At the HSE06 level, TiGeSi (space group Cmmm) shows a density of states within about 0.2 eV of the Fermi level of 0.487 states/eV per atom. At the r2SCAN level, Ga₃Al₂N₄P (space group R3m) (biaxially strained by +1% in the (101̄0) plane) shows a density of states within about 0.2 eV of the Fermi level of 0.062 states/eV per atom, an energy relative to the unstrained cell of 2.419 meV/atom and a mean in-plane stress, positive in tension of 3.215 GPa. At the r2SCAN level, WRu₃Ge₄ (tungsten ruthenium germanide) (space group R3) shows a density of states within about 0.2 eV of the Fermi level of 0.646 states/eV per atom. At the r2SCAN level, Ga₄N₂PAs (space group R3m) shows a density of states within about 0.2 eV of the Fermi level of 0.061 states/eV per atom. According to LDA, Pb2MgSn2S5 (space group R-3m) has a density of states within about 0.2 eV of the Fermi level of 0.025 states/eV per atom. According to vdW-DF3-opt2, LaNb₂Ru₃ intermetallic (space group P4/mmm) (biaxially strained by +0.8% in the (100) plane) has a density of states within about 0.2 eV of the Fermi level of 0.694 states/eV per atom. At the PBEsol+SOC level, Ti₃ZnCo₂ intermetallic (space group P4/mmm) shows a density of states within about 0.2 eV of the Fermi level of 1.012 states/eV per atom. At the rev-vdW-DF2 level, NbRuAl₂ intermetallic (space group P4/mmm) shows a density of states within about 0.2 eV of the Fermi level of 0.601 states/eV per atom and a mean Fermi velocity of 4.005 10⁵ m/s. At the r2SCAN level, Mg₃InN₃ (magnesium indium nitride) (space group P4/mmm) shows a density of states within about 0.2 eV of the Fermi level of 0.370 states/eV per atom. At the AM05 level, YSc₂InN (yttrium scandium indium nitride) (space group P4/mmm) shows a density of states within about 0.2 eV of the Fermi level of 0.459 states/eV per atom. According to r2SCAN, AuCu₃ intermetallic (space group Pmm2) (cell parameters taken from AuAg₃) has a density of states within about 0.2 eV of the Fermi level of 0.296 states/eV per atom and a mean Fermi velocity of 9.799 10⁵ m/s. According to PBEsol, Nb₂TaMo intermetallic (space group C2/m) has a density of states within about 0.2 eV of the Fermi level of 1.111 states/eV per atom, a mean Fermi velocity of 5.433 10⁵ m/s, a shear modulus (Hill average) of 46.28 GPa, a Young's modulus (Hill average) of 129.4 GPa, a Drude plasma energy (mean over directions) of 8.274 eV and a resistivity times mean free path, ρλ (mean over directions) of 5.107 10⁻¹⁶ Ω m². According to optB88-vdW, MoCo intermetallic (space group P4/mmm) (cell parameters taken from MoIr) has a density of states within about 0.2 eV of the Fermi level of 0.886 states/eV per atom, a mean Fermi velocity of 4.189 10⁵ m/s and a largest spin moment on one atom of 0.000 μB. At the PBEsol+D3 level, Mg₇Sn intermetallic (space group Fm3̄m) (remark: doubtful: the k-mesh, or the interpolation on it, may be too coarse) shows a density of states within about 0.2 eV of the Fermi level of 0.458 states/eV per atom. At the GAM level, Zr₄W intermetallic (space group I4/m) (cell parameters taken from Ti₄W) shows a density of states within about 0.2 eV of the Fermi level of 1.127 states/eV per atom. According to r2SCAN+SOC, MgTaAu₂ intermetallic (space group I4/mmm) (cell parameters taken from MgTaIr₂) has a density of states within about 0.2 eV of the Fermi level of 0.474 states/eV per atom and a mean Fermi velocity of 5.474 10⁵ m/s. According to r2SCAN, Mn₂As (manganese arsenide) (space group P4/nmm) (cell parameters taken from Mn₂Sb) has a density of states within about 0.2 eV of the Fermi level of 0.667 states/eV per atom, a spin polarisation near the Fermi level of -46.69 % and a largest spin moment on one atom of 4.306 μB. Measurements on unstrained Mn2As (Cu2Sb (C38) type, P4/nmm) find an ordered moment of 3.5 μB (for Mn, 298 K, B site, neutron diffraction). According to BEEF-vdW, TiPdCuIn intermetallic (space group F4̄3m) has a density of states within about 0.2 eV of the Fermi level of 0.552 states/eV per atom and a mean Fermi velocity of 3.195 10⁵ m/s. At the r2SCAN level, HfPdNi2Ge2 (space group P4mm) (+2% biaxial strain in the (001) plane) shows a density of states within about 0.2 eV of the Fermi level of 0.894 states/eV per atom, a Drude plasma energy (mean over directions) of 3.824 eV, a Drude plasma energy (in the basal plane) of 4.160 eV, a resistivity times mean free path, ρλ (mean over directions) of 10.90 10⁻¹⁶ Ω m², a resistivity times mean free path, ρλ (in the basal plane) of 9.648 10⁻¹⁶ Ω m² and an energy relative to the unstrained cell of 4.400 meV/atom. According to AM05, IrPtCu₂Al₄ intermetallic (space group P3m1) has a density of states within about 0.2 eV of the Fermi level of 0.289 states/eV per atom. According to HSEsol, La₂Rh₃Ge (lanthanum rhodium germanide) (space group R3̄m) (biaxially strained by -3% in the (0001) plane) has a density of states within about 0.2 eV of the Fermi level of 0.419 states/eV per atom, an energy relative to the unstrained cell of 22.91 meV/atom and a mean in-plane stress, positive in tension of -7.174 GPa. According to revTPSS, CaRu₂Sb₂ (calcium ruthenium antimonide) (space group I4/mmm) (cell parameters taken from LaRu₂Sb₂) has a density of states within about 0.2 eV of the Fermi level of 0.364 states/eV per atom. According to rSCAN, HfTiMoAg intermetallic (space group P4mm) has a density of states within about 0.2 eV of the Fermi level of 0.775 states/eV per atom and a mean Fermi velocity of 3.884 10⁵ m/s. According to LDA, CuZn₃Te₄ (copper zinc telluride) (space group P4̄3m) ((110) biaxial strain, ε_∥ = +2%, ε_⊥ = 0) has a density of states within about 0.2 eV of the Fermi level of 0.494 states/eV per atom, an energy relative to the unstrained cell of 8.439 meV/atom and a mean in-plane stress, positive in tension of 2.373 GPa. At the HSE06 level, Ru2CoCu (space group R-3m) shows a density of states within about 0.2 eV of the Fermi level of 0.468 states/eV per atom, a spin polarisation near the Fermi level of -16.36 % and a largest spin moment on one atom of 2.200 μB. At the r2SCAN level, WMo₂ intermetallic (space group Cmcm) shows a density of states within about 0.2 eV of the Fermi level of 0.517 states/eV per atom, a Drude plasma energy (mean over directions) of 7.670 eV and a resistivity times mean free path, ρλ (mean over directions) of 7.668 10⁻¹⁶ Ω m². According to r2SCAN, InAl₂PBi₂ (space group P3m1) has a density of states within about 0.2 eV of the Fermi level of 0.076 states/eV per atom. At the WC level, NbRh₃In₂ intermetallic (space group P4/mmm) shows a density of states within about 0.2 eV of the Fermi level of 0.560 states/eV per atom. At the PBEsol level, Ta₂Si₃C₅ (space group P3m1) (uniaxially strained by -0.75% along [0001]) shows a density of states within about 0.2 eV of the Fermi level of 0.297 states/eV per atom, an energy relative to the unstrained cell of 0.692 meV/atom and a uniaxial stress, positive in tension of -2.653 GPa. According to PBEsol, CaAu2GeS4 (space group I222) (on the lattice of CaAg2GeS4) has a density of states within about 0.2 eV of the Fermi level of 0.047 states/eV per atom. According to HSE06, Ca₂Au₂PSb (space group P3m1) (P = 3 GPa) has a density of states within about 0.2 eV of the Fermi level of 0.037 states/eV per atom. According to GAM, WPt₂ intermetallic (space group I4/mmm) (remark: doubtful: the average over energy may be far from the value at the Fermi level itself, and can even change the other way) has a density of states within about 0.2 eV of the Fermi level of 0.649 states/eV per atom.